DFT results

With r2SCAN+rVV10 with HSE06 band edges + a polaron self-interaction correction, we obtain for Cd-site Au in zinc-blende cadmium telluride (for atomic reservoirs at Δμ(Au) = 0 eV and Δμ(Cd) = 0 eV, zero being the pure element) (remark: not checked against measurements) a formation energy with Fermi level at valence band top (charge 0) of 1.88 eV. With HSE06 hybrid DFT, we obtain for the Co interstitial in zirconium dioxide [P42/nmc] (μi = μi(pure element) for every species) (remark: a lower state may be missing; a hybrid suits this metal reservoir poorly; not checked against measurements) a formation energy with Fermi level at valence band top (charge +1) of -1.30 eV, a formation energy with Fermi level at valence band top (charge 0) of 4.04 eV and a formation energy with Fermi level at valence band top (charge -1) of 9.40 eV. Calculations on W-site Ru in 2H-tungsten diselenide [P63/mmc] (at the chemical-potential limit giving the lowest formation energy, Δμ(Ru) = 0 eV, Δμ(W) = -0.19 eV (elemental references)) with r2SCAN+rVV10 with HSE06 band edges (remark: a lower state may be missing; not checked against measurements) yield a formation energy with Fermi level at valence band top (charge -1) of 3.14 eV. Calculations on the Ni interstitial in disilicon dinitride oxide [Cmc21] (μi = μi(pure element) for every species) with HSE06 hybrid DFT (remark: a lower state may be missing; a hybrid suits this metal reservoir poorly; not checked against measurements) yield a formation energy with Fermi level at valence band top (charge -2) of 13.41 eV. With r2SCAN+rVV10 with HSE06 band edges, we obtain for Mo-site C in 2H-molybdenum disulphide (at the chemical-potential limit giving the lowest formation energy, Δμ(C) = 0 eV, Δμ(Mo) = -2.97 eV (elemental references)) (remark: not checked against measurements) a formation energy with Fermi level at valence band top (charge 0) of 4.89 eV, a formation energy with Fermi level at valence band top (charge -1) of 5.48 eV, a formation energy with Fermi level at valence band top (charge -2) of 6.66 eV and a formation energy with Fermi level in mid gap of 4.74 eV. With HSE06 hybrid DFT, we obtain for interstitial Pd in HfO2 [Pca21] (with the pure elements as reservoirs) (remark: a lower state may be missing; a hybrid suits this metal reservoir poorly; not checked against measurements) a formation energy with Fermi level at valence band top (charge -2) of 15.07 eV and a formation energy with Fermi level at valence band top (charge -4) of 26.18 eV. Calculations on C-site In in 3C-silicon carbide (at the chemical-potential limit giving the lowest formation energy, Δμ(In) = 0 eV, Δμ(C) = -0.59 eV (elemental references)) with r2SCAN with HSE06 band edges (remark: not converged with the cell's size; not checked against measurements) yield a formation energy with Fermi level at valence band top (charge +2) of 6.18 eV, a formation energy with Fermi level at valence band top (charge +1) of 7.50 eV, a formation energy with Fermi level at valence band top (charge 0) of 9.24 eV, a formation energy with Fermi level at valence band top (charge -1) of 11.44 eV and a formation energy with Fermi level in mid gap of 8.40 eV. With HSE06 hybrid DFT, we obtain for O-site B in rutile germania (μi = μi(pure element) for every species) (remark: not checked against measurements) a formation energy with Fermi level at valence band top (charge +3) of -2.37 eV, a formation energy with Fermi level at valence band top (charge +2) of 0.51 eV, a formation energy with Fermi level at valence band top (charge +1) of 3.39 eV and a formation energy with Fermi level at valence band top (charge -1) of 10.13 eV.